Computed values

short-circuited TiB₂(0001)/Hf₀.₅Zr₀.₅O₂(001)/TiB₂(0001) capacitor with a polar Pca2_1 film and Ti-terminated electrodes, 8 cation layers thick, ordered alloy, AlB₂-type TiB₂ strained to match the film, abrupt interfaces, single domain, polarization relative to cubic fluorite / RPBE on r²SCAN+rVV10 geometries (remark: not checked against measurements; a band edge is near the Fermi level in r2SCAN+rVV10, so carriers may spill into the film) / Ez in the film (+z along the out-of-plane polarization) -3.1 MV/cm
tetragonal (P4mm) KNbO₃(001) sandwiched between NbO₂-terminated SrNbO₃(001) electrodes under short-circuit conditions, 17 cation planes thick, ending in KO, cubic perovskite SrNbO3 strained to fit the film, abrupt single-domain model, polarity named as it started / TASK on r²SCAN+rVV10 geometries (remark: not checked against measurements; the film lost most of its polarization as it relaxed; sensitive to the k-mesh; carriers spilled into the film in r2SCAN+rVV10, so barriers and fields reflect a pinned band edge, not the interface; rough, as the potential in the film isn't linear) / Ez in the film (+z along the out-of-plane polarization) 0.1 MV/cm